| Formula | Case | Method | Effective CN of Na | Average first-shell bond length of Na [Å] | Effective CN of Zr | Average first-shell bond length of Zr [Å] | Effective CN of O | Average first-shell bond length of O [Å] |
|---|---|---|---|---|---|---|---|---|
| antipolar Pbca phase of ZrO2 with Na substituted on 6.25% of the cation sites and 4.69% of the O sites vacant for charge compensation | cell and ions relaxed to zero stress, single Zr30Na2O61 SQS cell | r2SCAN+rVV10 | 5.3 | 2.337 | 6.5 | 2.135 | 3.4 | 2.139 |